When a (112̄0)-oriented surface of trigonal IrCo₃Ni₂ (P3m1) (7.7 Å thick layer) is calculated with HISS, the theoretical band gap is 0.00 eV. When monoclinic Eu₂NiCuAl₄ (Pm) is calculated with DFT (r2SCAN), the theoretical band gap is 0.00 eV. We ran DFT (r2SCAN) on monoclinic Y₂ScC (C2/c) and found that its theoretical band gap is 0.00 eV. When a (100)-oriented film of ScTe₄ (t ≈ 13 Å, outermost Te atoms replaced with S) is calculated with hybrid DFT (HSE06), the theoretical band gap is 0.00 eV. When triclinic H₆Cd₂SeSBr₆ (P1) is calculated with HSE06+D3(BJ), the theoretical band gap is 3.67 eV. When a (100)-oriented surface of tetragonal ordered Cd₀.₅Hg₀.₅S (P4̄m2) (14.5 Å thick layer) is calculated with HISS, the theoretical band gap is 2.00 eV. We ran hybrid DFT (HSE06) on hexagonal Sc₄InGeC₂ (P6̄m2) and found that its theoretical band gap is 0.00 eV. When a sheet of WMoS3Te (Pm) (2 layers) is calculated with rev-vdW-DF2, the theoretical band gap is 1.15 eV. We ran DFT (r2SCAN) on cubic ordered NaBr₀.₂₅Cl₀.₇₅ (Pm3̄m) and found that its theoretical band gap is 5.72 eV. When a sheet of HfZrSSe3 (Cm) (3 layers) is calculated with mBEEF, the theoretical band gap is 0.96 eV. When a (112̄0)-oriented surface of hexagonal Y₄InSnC₂ (P6̄m2) (3.6 Å thick layer) is calculated with DFT-PBEsol, the theoretical band gap is 0.00 eV. When a (001)-oriented surface of orthorhombic Sc₃SeS₂ (Immm) (16.7 Å thick layer) is calculated with hybrid DFT (HSE06), the theoretical band gap is 0.00 eV. When the (100) surface of LaSeO3F (P-1) (9.2 Å film) is calculated with hybrid DFT (HSE06), the theoretical band gap is 5.93 eV. When a (100)-oriented surface of monoclinic CsCu₂Cl₂I (P2₁/m) (21.2 Å thick layer) is calculated with HSE12s, the theoretical band gap is 3.79 eV. We ran hybrid DFT (HSE06) on the (10-10) surface of Zr3Au3Cu2 (P-62m) (17.8 Å film) and found that its theoretical band gap is 0.00 eV. We ran DFT-PBEsol on K2CuVSe4 (Fddd) and found that its theoretical band gap is 0.95 eV.